DFT results

When Ba3CaIr2O9 (P-3m1) is calculated with time-dependent r²SCAN, the main EELS peak energy (TDDFT) is 27.5 eV.
We ran time-dependent r²SCAN on CaGaSn (P63/mmc) and found that its main EELS peak energy (TDDFT) is 13.1 eV.
We ran time-dependent r²SCAN on FeCoB (Fmmm) and found that its main EELS peak energy (TDDFT) is 25.2 eV.
We ran time-dependent r²SCAN on RaVSe3 (Cmc21) and found that its main EELS peak energy (TDDFT) is 21.8 eV.
We ran time-dependent LDA on Heusler Ru2MnGa and found that its main EELS peak energy (TDDFT) is 25.6 eV.
When ordered ZrGe0.5Si1.5 (C222_1) is calculated with time-dependent r²SCAN, the main EELS peak energy (TDDFT) is 18.5 eV.
We ran time-dependent r²SCAN on FeRhS4 (P2_1/c) and found that its main EELS peak energy (TDDFT) is 24.9 eV.
We ran time-dependent r²SCAN on Cu2MgSiTe3S (Cm) and found that its main EELS peak energy (TDDFT) is 16.2 eV.